Computed values

* TaU3Cs2O12 (No. 12): r²SCAN+U mean atomic volume 19 A^3/atom
* AlVNb (No. 62): r2SCAN mean atomic volume 16 A^3/atom
* C10H16BrCuN4Se2 (C2/c): r²SCAN+rVV10 mean atomic volume 11 A^3/atom
* Ba3CaSi2 (Ibam): r2SCAN mean atomic volume 37 A^3/atom